- Sc2TeS2 (No. 70): the study of doping limits (r2SCAN, against HSE06's band edges) p-type doping limit above the VBM -0.35 eV, n-type doping limit below the conduction band minimum -0.39 eV
- CrP4 (C2/c): GGA-PBEsol average surface energy of the equilibrium crystal shape 1.16 J/m², proportion of the equilibrium particle surface occupied by the dominant facet type 39 %, flatness of the equilibrium crystal habit 1.021, Wulff shape elongation 1.06, sphericity of the equilibrium crystal shape 0.90, formation energy of a 5-nanometer particle -0.245 eV/atom
- Mg7Ta16SbO48 (No. 69): HSE mass density 7.88 g cm⁻³, energy above the lowest-energy combination of other phases 46 meV atom⁻¹
- β-V2N, Ag as a dilute alloying solute: r²SCAN heat of solution of silver on the vanadium sublattice 3.76 eV, enthalpy of solution of Ag substituting for V at the solubility limit 3.76 eV, ΔV per Ag-for-V substitution 6.0 Å³, binding energy E_bind of the Ag–vacancy pair (Ag on the V sublattice) 1.76 eV
- SbO2(CH4N2)(CH5PO3N2)3(OH) (No. 1): HSE06+D3 computed band gap with SOC 5.84 eV, mass density 2.20 g cm⁻³, energy above the lowest-energy combination of other phases 170 meV atom⁻¹
- (10-14)-oriented La2Co2Te surface (No. 194): r²SCAN work function 3.22 eV
- rock-salt TaC (Fm-3m): r2SCAN+rVV10 formation energy per atom -0.72 eV/atom; vs measured: formation enthalpy = -0.7442 eV/atom (298 K)
- Sc2Ta3Ge4 (P21/c), (100) surface: r²SCAN surface formation energy 1.16 J/m²
- InRu2O6 (No. 150): r²SCAN mass density 6.95 g cm⁻³, energy above the lowest-energy combination of other phases 123 meV atom⁻¹, cohesion energy 4.75 eV/atom, Fermi-level density of states 0.23 per eV per atom
- (100)-oriented Ti4C3N surface (No. 221): r²SCAN surface formation energy 1.67 J/m²
- tetragonal perovskite CsPbIBr2 (No. 127): r2SCAN+rVV10 Wulff shape elongation 1.03, flatness of the equilibrium crystal habit 1, proportion of the equilibrium particle surface occupied by the dominant facet type 38 %, average surface energy of the equilibrium crystal shape 0.22 J/m², formation energy of a 5-nanometer particle -1.297 eV/atom, sphericity of the equilibrium crystal shape 0.91
- GaAl7O12 (No. 148), Na_i defect: r2SCAN, against HSE06's band edges position of the defect's donor level below E_CBM 1.22 eV, trap depth of the deepest defect level, relative to the nearest band edge 1.22 eV